Simulation summary

[r2SCAN+rVV10] R-3m Ca2PI (10-14) on a P4/nmm AgLaOS (102) substrate: W_sep = 0.74 J/m2, d_min (film–substrate) = 2.31 angstrom, interfacial dipole energy = -0.15 eV